Computed values

Compound & Space group & System & Functional & Remark & Result \\
\hline
A15 Nb$_3$In & - & point defect Fe$_\text{Nb}$, 1 in 24 & MACE-MPA-0 (machine-learned potential) & - & substitution energy 0.6 eV \\
orthorhombic BaHSeBr & Cmc2$_1$, orthorhombic & - & PBEsol+D3(BJ) & - & hole conductivity effective mass (directional harmonic mean) 1.574 m_e \\
orthorhombic CsGaP & Immm, orthorhombic & - & PET-OMAD-S (machine-learned potential) & - & G$_{Hill}$ 14.36 GPa; Young's modulus E in the Hill approximation 35.50 GPa; Poisson's ratio (Hill) 0.236; polycrystalline longitudinal elastic wave velocity v$_l$ 3.183 km s⁻¹; transverse acoustic velocity v$_T$ in polycrystalline form 1.871 km s⁻¹; Debye temperature Θ$_D$ from the average sound velocity 195.5 K \\
ScTiIr & P31m & W substituting for Ti, 1 in 9 & r2SCAN & - & a-axis lattice constant 6.521 angstrom; c 4.389 angstrom; mean dopant–neighbour distance over the 2 closest atoms 2.503 angstrom; relative change in volume per atom -0.152 % \\
orthorhombic Mg$_2$Y$_3$Au$_3$In & Amm2, orthorhombic & (010) slab, 6.5 Å film & r2SCAN & - & mean nearest-neighbour distance 2.835 angstrom; film thickness measured between the outermost atomic centers 4.826 angstrom; minimum interatomic distance 2.743 angstrom \\
tetragonal ZrTi$_3$Mn$_2$ & P4/mmm, tetragonal & - & optB88-vdW & - & N(E) within ~0.4 eV of E$_F$ 1.189 states/eV per atom \\
tetragonal Ag$_8$Ga & I4/mmm, tetragonal & - & r2SCAN-L & - & N(E) within ~0.4 eV of E$_F$ 0.275 states/eV per atom \\
Ti4C3Bi & R-3m & (11-20) surface, 4.7 Å film & HSE06 & - & workfunction 3.9 eV \\
monoclinic Sc$_2$Cu$_2$Zn$_3$ & C2/m, monoclinic & (100) slab, 12.5 Å film & LDA & - & workfunction 3.3 eV \\
orthorhombic Zr$_2$O & Pnnm, orthorhombic & (001) slab, 9.6 Å film & HSE06 & - & N(E) within ~0.2 eV of E$_F$ 0.542 states/eV per atom \\
rhombohedral V$_2$Ru$_3$Ge$_2$ & R3m, rhombohedral & (11$\bar{2}$0) slab, 4.1 Å film & r2SCAN+SOC & doubtful: it includes the strain energy of another functional's geometry & surface energy γ 2.1 J/m2 \\
orthorhombic Pt$_3$PdNi$_2$Si$_6$ & Pmm2, orthorhombic & - & r2SCAN & - & V/N 14 Å^3/atom \\
trigonal Fe$_3$Co$_2$Ni & P3m1, trigonal & (11$\bar{2}$0) slab, 4.9 Å film & HSE06 & not the ground state; doubtful: it includes the strain energy of another functional's geometry & surface energy γ 1.6 J/m2 \\
tetragonal NbMnAu$_2$ & P4/mmm, tetragonal & neutral point defect B$_\text{i}$, 32-atom cell, from the pure elements & BEEF-vdW & doubtful: it includes the strain energy of another functional's geometry & formation enthalpy 1.6 eV \\
CoCu2Al3 & P3m1 & (11-20) surface, 5.4 Å film & r2SCAN & - & net magnetic moment μ 0.2 μ_B/atom \\
orthorhombic Sc$_3$Mn$_2$PdGe$_3$ & Amm2, orthorhombic & neutral point defect V$_\text{Sc}$ (site 1 of 2), 36-atom cell, from the pure elements & PBEsol & not the ground state & formation enthalpy 3.6 eV \\
tetragonal Ca$_2$Mg$_3$Y & P4/mmm, tetragonal & point defect Zn$_\text{Mg}$ (14-fold site), 1 in 12 & HSE06 & - & substitution energy -0.3 eV \\
rhombohedral Cd$_2$Zn$_2$S$_3$Se & R3m, rhombohedral & (11$\bar{2}$0) slab, 6.0 Å film & HSE06 & - & computed band gap 2.8 eV \\
monoclinic Ag$_5$Al$_7$ & Pm, monoclinic & - & PBEsol & - & N(E) within ~0.4 eV of E$_F$ 0.290 states/eV per atom \\
GaAlBi2 & R3m & (11-20) surface, 6.7 Å film & r2SCAN & - & mean nearest-neighbour distance 2.749 angstrom; film thickness measured between the outermost atomic centers 5.054 angstrom; minimum interatomic distance 2.740 angstrom \\
cubic CuZnAs & F$\bar{4}$3m, cubic & (110) slab, 4.1 Å film & r2SCAN+rVV10 & - & CBM depth below vacuum 3.5 eV \\
trigonal zirconium diboride & P$\bar{3}$m1, trigonal & point defect Na$_\text{Zr}$, 1 in 18 & PBEsol & - & N(E) within ~0.4 eV of E$_F$ 0.115 states/eV per atom \\
orthorhombic CdSnHg$_2$Se$_4$ & Pmn2$_1$, orthorhombic & - & PBEsol & - & V/N 30 Å^3/atom \\
trigonal Sr$_2$PtIn$_6$ & P$\bar{3}$m1, trigonal & (0001) slab, 12.6 Å film & PBEsol & doubtful & N(E) within ~0.2 eV of E$_F$ 0.738 states/eV per atom \\